Computed values

Within optB88-vdW, rutile magnesium difluoride (-3% isotropic strain within the (001) plane) is found to have a strain energy of 12.89 meV/atom and a half-trace of the in-plane stress tensor (compression negative) of -6.213 GPa. C2H8CdI2N4Se2 [#14] (same cell size and shape as C2H8CdI2N4S2) was studied in DD-RSH-CAM, where its calculated bandgap energy equals 5.12 eV. Pb2FeTaO6 [Pmm2] was studied in HSE12s (remark: not the ground state), where its calculated bandgap energy equals 2.94 eV. CsBrF2 [#166] was studied in GGA-PBEsol, where its volume per atom equals 30.7 Å³ per atom. BaCa3Se4 [I4/mmm] was studied in GGA-PBEsol, where its effective mass of electrons equals 0.40 m_e. Ti2VSi3 [#38] (+1% isotropic strain within the (010) plane) was studied in GGA-PBEsol, where its volume per atom equals 13.8 Å³ per atom. ReSTe [#216] (+3% isotropic strain within the (111) plane) was studied in HSE (remark: doubtful: the gap is so narrow that the bands may be crossed or inverted), where its calculated smallest valence-to-conduction band gap at the same k-point equals 0.745 eV. C10H4N2S2 [#2] (4 GPa) was studied in TASK, where its hole effective mass mh* harmonically averaged over directions equals 1.254 m_e. chromium thiochloride (CrSCl) [#156] was studied in LDA, where its maximum spin magnetic moment on a single atom equals 2.686 μ_B, its E_MCA (positive: easy axis, negative: easy plane) equals 0.023 meV/atom, its MCA energy density (+ easy axis, − easy plane) equals 0.209 MJ/m³ and its element-resolved orbital moment for the most magnetic element equals -0.021 μ_B. CdHg4Se3STe [#20] (+2% isotropic strain within the (010) plane) was studied in PET-MAD-S 1.6 (machine-learned potential), where its volume per atom equals 30.2 Å³ per atom. Ba2CoCuN [#123] was studied in r²SCAN, where its bulk modulus K equals 61 GPa. Cs3Tl2GaO6 [C2/m] (+1.5% biaxial strain in the (010) plane, other dimensions held) was studied in HSE (remark: doubtful), where its hole effective mass mh* harmonically averaged over directions equals 2.127 m_e.